According to PBEsol, the yttrium cobalt nickel silicide Y2CoNi3Si4 in P-4m2 ((100) plane strained biaxially by +0.5%) has a net moment of 0.1 μB per atom.